Calculated properties

Task: estimate the EAM (force field) result for CuAl2 (space group C2/m, monoclinic) (+1% biaxial (001) strain at constant perpendicular cell length).
Answer: energy relative to the unstrained cell 3.386 meV/atom and mean in-plane stress, positive in tension 3.949 GPa

Q: What does PET-OMAD-S (machine-learned potential) give for GaInAg2Te4 (space group Fmm2, orthorhombic) (+3.6% [010] uniaxial strain)?
A: The energy relative to the unstrained cell is 5.508 meV/atom and the uniaxial stress, positive in tension is 1.441 GPa.

Task: estimate the CHGNet 0.3.0+D3(BJ) (machine-learned potential) result for LiAsF6 (space group R-3, rhombohedral) (+3% biaxial (10-10) strain at constant perpendicular cell length).
Answer: energy relative to the unstrained cell 3.689 meV/atom and mean in-plane stress, positive in tension 1.544 GPa

Task: estimate the GFN1-xTB (tight binding) result for zinc-blende InP (space group F-43m) (+1.2% biaxial strain in the (001) plane).
Answer: energy relative to the unstrained cell 1.817 meV/atom and mean in-plane stress, positive in tension 0.908 GPa

Task: estimate the rVV10 result for Mo3WO12 (space group Pm, monoclinic) (+2% [100] uniaxial strain).
Answer: energy relative to the unstrained cell 2.244 meV/atom and uniaxial stress, positive in tension 2.602 GPa

Task: estimate the SevenNet-l3i5 (machine-learned potential) result for WLi2O4 (space group Fd-3m, cubic) (+2.4% equibiaxial strain in (001)).
Answer: energy relative to the unstrained cell 3.433 meV/atom and mean in-plane stress, positive in tension 1.917 GPa

Q: What does r2SCAN+D3(BJ) give for β-GaSe (space group P6_3/mmc, hexagonal) (+2.4% equibiaxial strain in (0001))?
A: The energy relative to the unstrained cell is 9.951 meV/atom and the mean in-plane stress, positive in tension is 2.753 GPa.

Task: estimate the MACE-MPA-0 (machine-learned potential) result for NbPS (space group Immm, orthorhombic) (under uniaxial strain of +1.5% in the [100] direction, other dimensions fixed).
Answer: energy relative to the unstrained cell 1.976 meV/atom and uniaxial stress, positive in tension 2.542 GPa